Computed values

- hexagonal Cr4ZnGaC2 in P-6m2: DFT-r2SCAN modulus of rigidity 87 GPa, Young's modulus 214 GPa